Calculated properties

Compound & Space group & Case & Functional & Remark & Result \\
\hline
AuAl$_2$ & #225 & N at a vacancy of Au near Au on Al's site & LAK + defect scattering theory & not checked against measurements; spin-orbit coupling would change it & residual resistivity increase per at.% of defects, dilute limit 21.1 μΩ cm per at.% \\
indium gallium oxide (amorphous, 1 In per 1 Ga) & - & O atom (bonded to 2 In and 1 Ga; 3.57 Å from the defect) at an O vacancy (charge +2; the missing O was bonded to 3 In and 1 Ga; nearest metals In at 2.0 Å, In at 2.1 Å, Ga at 2.3 Å, In at 2.5 Å and Ga at 3.3 Å) & LAK on r2SCAN geometries & such values missed their lab check; a learned potential made the glass; the sign means little, as η is near 1 & ¹⁷O quadrupole coupling C_Q (eQV_zz/h) -3.75 MHz \\
adatom of fluorine on the (100)-oriented iridium surface & - & fluorine in the energetically favored site, area density 1.7 nm⁻² & rev-vdW-DF2 & the real surface reconstructs, unlike this one & maximum displacement of the host atoms 0.10 Å; host deformation energy 0.11 eV \\
Si-O bond-breaking step in wet etching of SiO$_2$ (modeled by the Si(OH)$_2$F-OSi(OH)$_3$ cluster) by liquid water & - & pure water, 6 explicit water molecules added, via the associative pathway & ωB97M-V/SMD//B3LYP-D4 & this method missed its lab check & gas-phase electronic term ΔE‡_gas of the Gibbs energy of activation at 25 °C 78.7 kJ/mol; continuum solvation contribution to ΔG‡ at 25 °C -35.9 kJ/mol; ZPE part of the Gibbs barrier (25 °C) -5.1 kJ/mol; thermal enthalpy contribution to ΔG‡ at 25 °C -3.4 kJ/mol; entropic contribution (−TΔS‡) to the Gibbs free energy of activation at 25 °C 7.7 kJ/mol \\
Rh & #225 & Ru$_{Rh}$ defect, supercell with 108 lattice sites & r2SCAN & - & Bader charge on Ru 0.23 e; nearest Ru–Rh separation 2.68 Å; displacement of Ru from the ideal lattice site 0.00 Å; Ru coordination number (CN) 12; V$_{rel}$ -0.2 Å³; hydrostatic component of the elastic dipole, Tr(P)/3 -0.3 eV \\
HfH(cyclo[CCHCHCHCH])(NH)Cl adsorbed on Hf/N-terminated HfN(100) & - & - & rev-vdW-DF2 & - & shortest Hf–N bond length between adsorbate and surface 2.11 Å; minimum Hf-Hf bond length between adsorbate and surface 3.07 Å; shortest C–Hf bond length between adsorbate and surface 2.38 Å; shortest Cl–Hf bond length between adsorbate and surface 2.63 Å; shortest H–Hf bond length between adsorbate and surface 2.01 Å; shortest N–Hf bond length between adsorbate and surface 2.11 Å \\
homogeneous gas-phase protolytic reaction between MoH$_2$Cl$_2$ and H$_2$ producing MoH$_3$Cl and HCl & - & - & ωB97X-D3(BJ) & - & bond length r(Mo–Cl) (reactant 1, reacting bond) 2.23 Å; Mayer bond order of the reacting Mo-Cl bond in the first reactant 1.09; Hirshfeld charge q_Mo in reactant 1 0.56 e; d(H–H) of the reacting bond in the second reactant 0.76 Å; H–H Mayer BO (reacting bond of reactant 2) 1.00 \\
amorphous Ga-Zn oxide (Ga:Zn = 5:1) & - & O atom (bonded to 3 Ga and 1 Zn; to 2 Ga and 2 Zn without the defect; 3.73 Å from the defect) at interstitial H (charge -1; as a hydroxyl; nearest metals Ga at 2.3 Å, Ga at 2.4 Å, Ga at 2.6 Å, Ga at 2.7 Å and Zn at 3.1 Å) & r2SCAN & not checked against measurements; a learned potential made the glass; metals trap two of the electrons; without the cell's charged background, about 0.2 eV higher per unit of positive charge; with the core hole its sign may differ & O 1s binding energy shift without final-state effects, relative to the O average in the defect-free film -0.12 eV; defect-induced initial-state shift in the O 1s binding energy of the same atom 0.34 eV \\
clean AlN(10-10) & - & reaction Si2H6(g) → SiH3* + SiH3* (dissociative adsorption; SiH3 goes to the N atom and SiH3 to the Al atom) at two bonded surface atoms (bare Al and bare N), 1.23 nm² cell & r2SCAN+rVV10 & its k-points omit Γ, so the gap may be too wide & highest occupied level of the slab relative to the vacuum level before the reaction -5.84 eV; slab LUMO energy relative to vacuum before the reaction step -2.42 eV \\
Pb$_2$ZrTiO$_6$ & #160 & Ag$_{Pb}$ defect, 3a site, CN = 9 (O), d$_{avg}$ = 2.77 Å & r2SCAN with HSE06 band edges & a further charge may be stable; this method missed its lab check & most positive stable charge state 1 e; lowest stable net charge -1 e \\
polar orthorhombic Hf$_{0.25}$Zr$_{0.75}$O$_2$ (space group 29) with cation-site Gd at 6.25% and compensating O vacancies on 1.56% of the O sublattice & - & fully relaxed, one Zr$_{23}$Hf$_7$Gd$_2$O$_{63}$ special quasirandom structure (SQS), single-domain, x_1 along the long axis and x_3 along P, with P referenced to fluorite & r2SCAN+rVV10 & not checked against measurements & piezoelectric strain coefficient d$_{33}$ -2.8 pm/V; piezoelectric strain coefficient d$_{31}$ -1.7 pm/V; piezoelectric strain coefficient d$_{32}$ -3.2 pm/V; piezoelectric strain coefficient d$_{15}$ -2.5 pm/V; piezoelectric strain coefficient d$_{24}$ 7.9 pm/V; thin-film piezoelectric coefficient d33,f along c, substrate-clamped -4.38 pm/V \\
indium zinc oxide (amorphous, 1 In per 2 Zn) & - & O atom (bonded to 4 Zn; to 1 In and 4 Zn without the defect; 3.77 Å from the defect) at an O vacancy holding two H (charge 0; as two H on metals; the missing O was bonded to 1 In and 3 Zn; nearest metals Zn at 1.9 Å, Zn at 2.0 Å, In at 2.1 Å, Zn at 2.7 Å and Zn at 2.9 Å) & HSE06 on r2SCAN geometries & such values missed their lab check; a learned potential made the glass & ¹⁷O quadrupole coupling C_Q (eQV_zz/h) 2.97 MHz \\
c-In$_2$O$_3$ & - & Si$_{In}$–N$_{O}$ center, most favourable atomic arrangement for each defect charge & HSE06 & not checked against measurements & variation in defect formation energy with Fermi level at the top of the valence band, charge state +4, isotropic volume change of -1.5% 160 meV; variation in defect formation energy with Fermi level at the top of the valence band, charge state +4, isotropic volume change of +1.5% -170 meV; strain-induced change in formation energy of the defect in charge state +4 with the Fermi level at the valence band maximum, most favourable orientation, (001) biaxial strain of -2% 43 meV; strain-induced change in formation energy of the defect in charge state +4 with the Fermi level at the valence band maximum, most favourable orientation, (001) biaxial strain of +2% -364 meV; strain-induced shift in formation energy for the lowest-energy defect orientation, uniaxial stress along [110], -1% strain, q = +4, E$_F$ = E$_{VBM}$ 3 meV; strain-induced shift in formation energy for the lowest-energy defect orientation, uniaxial stress along [110], +1% strain, q = +4, E$_F$ = E$_{VBM}$ -81 meV \\
reaction TiCpCl3* → TiCpCl2* + Cl* on Si-terminated C54-TiSi2(111) precovered with 17.6 Ti per nm² & - & slab cell with a surface area of 1.36 nm² & optB88-vdW//rev-vdW-DF2 & the same calculation in rev-vdW-DF2 missed its lab check on clean surfaces' barriers & energy of the activated complex relative to the reactant in the gas phase -4.51 eV \\
aqueous conversion of [Pb(C2H3O2)(OH)(H2O)] (pyramidal, with the ion at the apex, singlet, ligand bound by 2 carboxyl O) to [Pb(C2H3O2)(OH)(H2O)2] (square pyramidal, singlet, ligand bound by 2 carboxyl O) & - & balanced by liquid water; ligand, in any protonation state: acetate & ωB97M-V/SMD//B3LYP-D4 with 12 explicit outer waters and a learned potential's vibrations & not checked against measurements; unsure by about 10 kJ/mol & standard Gibbs energy change at 25 °C 7.0 kJ/mol \\
rutile TiO2 & P42/mnm & Mg on Ti's site next to a vacancy of O, charge +1, spin 1/2, about C1 symmetry, nucleus: Ti with 5 O at 1.75 to 1.99 Å, 1.99 Å from the atom with the most spin & HSE06 & this charge is never the stable one & isotropic part of the ⁴⁷Ti hyperfine tensor 4.99 MHz; ⁴⁷Ti anisotropic hyperfine coupling b (A∥ = a + 2b) -0.19 MHz; C$_Q$(⁴⁷Ti) 54.9 MHz; quadrupolar asymmetry parameter η$_Q$ 0.03; net spin within the atom's Voronoi cell -0.031 electrons; l = 0 projected spin population in the atom's PAW sphere -0.002 electrons \\
pristine Pt(111) & - & O atom (bonded to 3 Pt of the surface) of reacted O3 (split into O2 (on Pt) and O (on Pt)), adsorbed at a surface density of 0.94 × 10¹⁴ per cm² & r2SCAN ΔSCF on r2SCAN+rVV10 geometries & not checked against measurements; other products may be lower & O 1s XPS BE shift (ref. O bonded to O in O$_3$ gas, adsorbate-free surface WF added) -6.09 eV; initial-state term of ΔE$_B$(O 1s) relative to O bonded to O in gaseous O$_3$ (adsorbate-free work function φ added to the surface E$_B$) -0.54 eV; screening contribution to the O 1s binding energy shift vs. O bonded to O in gaseous O$_3$ (adsorbate-free surface work function added) -5.55 eV \\
Ge(100)-(2×1) with one OH and one H coadsorbed on each dimer in a non-alternating arrangement along the row & - & surface Ge atom (bonded to 3 Ge, and to O of the adsorbate; 1.7 Å below the adsorbate-free surface's top heavy atom) beside reacted CO (turned into CHO2 (with OH from the slab, on Ge)), adsorbed at a surface density of 0.78 × 10¹⁴ per cm² & r2SCAN ΔSCF on r2SCAN+rVV10 geometries & a 3p hole stands in for the 3d one; other products may be lower & BE(Ge 3d5/2) relative to E$_{vac}$ of the surface prior to adsorption (single-line experimental calibration) 34.53 eV; binding energy offset of the germanium 3d5/2 photoemission peak from the substrate's own peak 0.69 eV; initial-state component of the Ge 3d5/2 binding energy shift with respect to the substrate line 0.47 eV; final-state (screening) contribution to the Ge 3d5/2 binding energy shift from the substrate line 0.22 eV \\
prereaction complex for gas-phase formation of Zr(OH)$_2$F$_2$ and HF from Zr(OH)F$_3$ and H$_2$O by protonolysis & - & S = 0 & PW6B95-D3(BJ)//ωB97X-D3(BJ) & not checked against measurements & enthalpy change from the free reactants at 298 K -60.1 kJ/mol \\
a-HfO$_2$ with F coverage of 6.7 nm⁻² & - & surface F atom (bonded to Hf, and to Mo of the adsorbate; 2.0 Å below the adsorbate-free surface's top heavy atom) beside intact adsorbed MoO2Cl2, adsorbed at a surface density of 0.84 × 10¹⁴ per cm² & PBEsol ΔSCF on r2SCAN+rVV10 geometries & its lab check passed, but had no case like this; one small patch, and a learned potential made the glass; the surface is metastable, as it has a lower form; at best metastable, as a reacted form is lower & BE(F 1s) relative to E$_{vac}$ of the surface prior to adsorption (single-line experimental calibration) 691.10 eV \\
Ti-O bond-breaking step in wet etching of TiO$_2$ (modeled by the TiF$_3$-OTi(OH)$_3$ cluster) by liquid water & - & hydrolytic cleavage in neat water with 3 additional explicit waters & ωB97M-V/SMD//B3LYP-D4 & this method missed its lab check; the metal has fewer neighbors than in many solids, so may react far more easily than its film; the metal may hold too few waters; ωB97M-V's barriers on metals are below measured ones; forms with a further bridge, which can be much lower, were left out & gas-phase electronic term ΔE‡_gas of the Gibbs energy of activation at 25 °C 63.2 kJ/mol; continuum solvation contribution to ΔG‡ at 25 °C -12.8 kJ/mol; ZPE part of the Gibbs barrier (25 °C) -4.5 kJ/mol; thermal enthalpy contribution to ΔG‡ at 25 °C -2.8 kJ/mol; entropic contribution (−TΔS‡) to the Gibbs free energy of activation at 25 °C 5.4 kJ/mol \\
clean β-Si$_3$N$_4$(10-10) slab & - & surface Si atom (bonded to 3 N, and to Cl of the adsorbate; 0.1 Å above the adsorbate-free surface's top heavy atom) beside intact adsorbed HCl, adsorbed at a surface density of 0.76 × 10¹⁴ per cm² & r2SCAN on r2SCAN+rVV10 geometries & at best metastable, as a reacted form is lower & Bader effective charge of silicon in the ground state 3.00 e; QTAIM charge of Si in the presence of the core hole, including the hole's charge 2.87 e \\
C on Si's site with added H near the interface of nitrided SiO2 on the polar faces of 4H-SiC & - & depth 3.2 Å into 4H-SiC measured from interface 1, the (0001) Si face of 4H-SiC facing nitrided SiO$_2$ & HSE06 & one site in one model & net spin moment, q = -1 0.00 Bohr magnetons \\
gas-phase dissociative electron attachment e⁻ + GaCl2(OiPr) → GaCl2⁻ + OiPr & - & - & CCSD(T)//ωB97X-D3(BJ) & not checked against measurements & E$_{th}$ (thermochemical, 0 K) 0.84 eV \\
Co at the Mo(110)/Ru(0001) coincidence interface & - & 1.05 nm² of interface per solute atom, supercell with 15:16 surface cells, rotation angle 24.7°, in-plane strains in Ru of 3% and 0.9% & r2SCAN & this method missed its lab check; an idealized interface, with no sites tried inside the Ru & Rice-Wang strengthening energy per solute atom (positive = strengthening, negative = embrittling), solute remaining on the Ru surface 0.54 eV; segregation-induced change in ideal work of fracture per unit area, solute ending up on the Ru fracture surface 0.08 J/m2 \\
α-Ga$_2$O$_3$ & - & Zn$_{Ga}$ defect, q = +1, spin state 2S = 2 & PBEsol & sensitive to a small gap between the defect's levels & on-site spring constant k$_{min}$ of zinc in the most compliant direction 10.4 eV/Å²; intermediate principal on-site spring constant k$_{mid}$ of zinc 13.8 eV/Å²; maximum principal value of the onsite force-constant tensor Φ$_{ii}$ of the zinc atom 13.8 eV/Å² \\
reaction [Zr(C$_2$H$_3$O$_2$)(OH)(H$_2$O)$_5$]²⁺ + C$_2$H$_4$O$_2$ ⇌ [Zr(C$_2$H$_3$O$_2$)$_2$(H$_2$O)$_4$]²⁺ + 2 H$_2$O in aqueous solution & - & ligand, in any protonation state: acetate & ωB97M-V/SMD//B3LYP-D4 with 12 explicit outer waters & not checked against measurements, and ωB97M-V/SMD's mean absolute error on binding constants is 2.5 log units & log_10 K (25 °C) 1.6; Δ$_r$G⦵(25 °C) -9.0 kJ/mol \\
2H-MoS$_2$ & - & N$_{S}$–C$_{S}$ center, 2H polytype, at the measured lattice, charge -1, C3v symmetry, local vibrational mode: the 2nd highest of 4, shared by the defect's C and N & r2SCAN & - & fraction of the mode's kinetic energy localized on the defect's C atom 0.54; fraction of the mode's kinetic energy localized on the defect's N atom 0.39; squared amplitude of the normalised mass-weighted eigenvector on a Mo atom 2.02 Å from the defect C, larger of 2 such values 0.03; lower of the kinetic energy distribution (KED) fractions for the 2 molybdenum atoms 2.02 Å from the defect's carbon 0.03; inclination to the c axis of the motion of the carbon atom in the defect 8 deg \\
OH-terminated amorphous InGaZnO$_4$ (6.9 OH nm⁻²) & - & band of the Si-O stretch of O bonded to Ga and Si (mixed with the Ga-O stretch of O bonded to Ga and Si; one mode per cell) at the reacting site after the step O-H* + SiH3(NiPr2) → O-SiH3* + HNiPr2, 1.2 nm² per periodic cell & PBEsol & such values missed their lab check in r2SCAN+rVV10; one small patch, and a learned potential made the glass; the product may have lower forms & harmonic vibrational frequency 981 cm-1 \\
the aqueous oxidation of the Si-Si bond of SiF3-Si(GeH3)3 (a cluster model of SiGe) by H2O2 & - & 3 further explicit waters, etchant at 1 mol/L, multistep oxidation & ωB97M-V/C-PCM//B3LYP-D4 & this method missed its lab check & free energy of activation ΔG$_{act}$ (25 °C, max. rise from reactants or any prior minimum) 74.9 kJ/mol; log10 k (Eyring, per bond, k in s⁻¹, 25 °C, 1 M etchant) -0.3 \\
orthorhombic Hf$_{0.5}$Zr$_{0.5}$O$_2$ sandwiched between two TiN(111) electrodes with 5.6 extra O/nm² & - & N atom (bonded to 5 Ti at 1.96 to 2.11 Å; 2.2 Å from the defect's centre; 1.1 Å into the electrode from the electrode's outer plane that the polarization points towards) at a Ti vacancy (2.3 Å into the electrode from the electrode's outer plane that the polarization points towards) in a stack & r2SCAN & one small model of the interface; the oxide has a head-to-head domain wall & Bader atomic charge Q$_B$(N) in the electronic ground state -1.72 e \\
anatase-type TiO$_2$ with Ti-site co-doping by 1 In and 1 Sb per 16 formula units & - & most stable configuration found, fully relaxed cell, P1 symmetry & r2SCAN+rVV10 & not checked against measurements & smallest of the lattice parameters a, b and c 3.792 Å; intermediate unit-cell dimension 3.803 Å; length of the longest unit-cell vector 9.680 Å; V per formula unit 34.91 Å³; maximum displacement d$_{max}$ from ideal sites 0.18 Å \\